With LAK on r²SCAN geometries, we obtain for a Zn atom (neighbours O at 1.89, 1.94 and 2.08 Å; H at 1.66 Å; nearest metal Zn at 2.98 Å; 1.66 Å from the defect) at an O vacancy holding one H (charge -1; as H on metal; the missing O was bonded to 1 In and 3 Zn; nearest metals Zn at 1.7 Å, Zn at 1.9 Å, Zn at 2.6 Å, In at 3.1 Å and Ga at 3.3 Å) in amorphous InGaZnO4 (remark: such values missed their lab check; a learned potential made the glass; metals trap two of the electrons, and in HSE06 such forms are almost never as stable as charge +1) a ⁶⁷Zn NMR quadrupolar coupling parameter C_Q of 23.1 MHz and an EFG tensor asymmetry of 0.51.